Simulation summary

[ωB97M-V//ωB97X-D3(BJ)] gaseous Ta(OEt), name: ethoxotantalum: tantalum 6s content of the orbital vacated by vertical electron removal = 88 %, proportion of the orbital vacated on vertical ionisation lying outside the occupied shells of the free atoms = 7 %, √⟨r²⟩ of the orbital emptied upon vertical ionization = 1.9 Å
[ωB97M-V//ωB97X-D3(BJ)] gaseous TaBr, name: tantalum monobromide (remark: a ground state's spin is unsure): tantalum 6s content of the orbital vacated by vertical electron removal = 82 %, tantalum 5d content of the orbital vacated by vertical electron removal = 11 %, √⟨r²⟩ of the orbital emptied upon vertical ionization = 1.9 Å
[ωB97M-V//ωB97X-D3(BJ)] gaseous TaH, name: tantalum monohydride (remark: a ground state's spin is unsure): tantalum 6s content of the orbital vacated by vertical electron removal = 72 %, tantalum 5d content of the orbital vacated by vertical electron removal = 22 %, √⟨r²⟩ of the orbital emptied upon vertical ionization = 1.8 Å